Simulation summary

r²SCAN predicts that cubic Ca3CdF8 (Pm-3m) has a bulk modulus B of 96 GPa.

PET-MAD-S 1.6 (machine-learned potential) gives tetragonal SrMgSF2 (P4mm) a bulk modulus B of 62 GPa.

PET-MAD-S 1.6 (machine-learned potential) gives tetragonal Mo6IrPt (P4/mmm) a bulk modulus B of 248 GPa.

optPBE-vdW predicts that tetragonal CaPtLi2 (P4/mmm) has a bulk modulus B of 38 GPa.

LDA gives MgSc2Al (Fm-3m) a bulk modulus B of 73 GPa.

PET-MAD-S 1.6 (machine-learned potential) predicts that trigonal FrLi3S2 (P-3m1) has a bulk modulus B of 7 GPa.

PBEsol gives tetragonal CaAlSi (I4_1md) a bulk modulus B of 64 GPa.

MACE-MPA-0 (machine-learned potential) gives tetragonal La3GaO (P4/mmm) (remark: doubtful: it relaxed to a cell whose proportions differ from the given one's by over 8%) a bulk modulus B of 59 GPa.

HSE06 predicts that cubic Ca3ZnO (Pm-3m) has a bulk modulus B of 48 GPa.

HSE06 predicts that tetragonal Sr2MgZnN (P4/mmm) has a bulk modulus B of 44 GPa.

PET-MAD-S 1.6 (machine-learned potential) gives orthorhombic Fr2AgBiBr3Cl3 (Fmm2) a bulk modulus B of 27 GPa.

GAM gives tetragonal Ca3AsBrCl2 (P4/mmm) a bulk modulus B of 35 GPa.

PET-MAD-S 1.6 (machine-learned potential) gives Nb6PtAl (Pm-3) a bulk modulus B of 146 GPa.

PBEsol gives B19 MoRh a bulk modulus B of 296 GPa.

vdW-DF2 predicts that tetragonal In2SrF4 (I4/mmm) has a bulk modulus B of 18 GPa.

PBE0-1/3 predicts that Sn3Si2Ge (Imm2) has a bulk modulus B of 67 GPa.